Simulation summary

[SevenNet-0 (machine-learned potential)] GaLiSSe in I2_12_12_1, ε_biax = -1% in the (010) plane (remark: without LO-TO splitting): highest optical phonon frequency at Γ = 302 cm^-1
[r2SCAN meta-GGA] CdSe2Te2Zn3 in R3m (remark: without LO-TO splitting): highest optical phonon frequency at Γ = 223 cm^-1
[SevenNet-l3i5 (machine-learned potential)] LiSb3Si2 in Imm2 (remark: without LO-TO splitting): highest optical phonon frequency at Γ = 412 cm^-1
[r2SCAN meta-GGA] As3Ga2In4P3 in P3m1, under 2 GPa (remark: without LO-TO splitting): highest optical phonon frequency at Γ = 376 cm^-1